Computed values

Formula & Space group & Theory & Remark & Energy of formation [eV per atom] \\
\hline
Co$_{2}$AgPd & P2$_{1}$/m, no. 11 & HSE06 & doubtful: it includes the strain energy of another functional's geometry & -0.05 \\
In5B2N5P2 & R3m & SevenNet-l3i5 (machine-learned potential) & doubtful: it includes the strain energy of another functional's geometry & 0.41 \\
MnIr$_{3}$Pd & Imm2, no. 44 & MACE-MPA-0 (machine-learned potential) & not the ground state & -0.02 \\
TiMn$_{2}$In & P4/mmm, no. 123 & TM & doubtful: it includes the strain energy of another functional's geometry & -0.07 \\
ZrRhAu & I4mm & vdW-DF-cx & doubtful: it includes the strain energy of another functional's geometry & -0.69 \\
KAs$_{4}$N$_{3}$O$_{6}$ & P6/mmm, no. 191 & r2SCAN+rVV10 & - & -1.06 \\
Sc$_{5}$AlGaN$_{7}$ & R3m, no. 160 & PET-OMat-S (machine-learned potential) & - & -1.55 \\
ordered Ga$_{0.8}$Al$_{0.2}$P & I$\bar{4}$m2, no. 119 & PBEsol & - & -0.44 \\